First-principles data

CoIr$_5$ in Cmmm, #65, (131)-oriented surface by RPBE -> ΔE_H (RPBE) -0.39 eV, ΔE_S (RPBE) -1.997 eV, RPBE adsorption energy difference E$_{ads}$(H) − E$_{ads}$(S) 1.61 eV